Calculated properties

Formula, Space group, Theory, Average volume per atom [Å³/atom]
Pb2SeS, P4/mmm, PBEsol, 27.0